First-principles data

Within hybrid DFT (HSE06), InSnCu2 (P-6m2) (1 + 1 superlattice) is found to have a density of states within about 0.4 eV of the Fermi level of 0.295 states/eV per atom.